Computed values

- SiO2 on Si(001) under 1.5% biaxial tension, Si atom (bonded to 1 O at 1.66 Å and 2 Si at 2.30 to 2.34 Å; 1.4 Å from the defect's centre; 0.9 Å into the Si from the interface) at an O vacancy (charge 0; 0.3 Å into the Si from the interface) in a stack: HSE06 ΔSCF (remark: atoms' shifts narrowly missed their lab check; one small model of the interface; the frozen core made Si's shifts 12% too large in test molecules) Si 2p binding energy minus its mean over interior atoms of the silicon without the defect 0.86 eV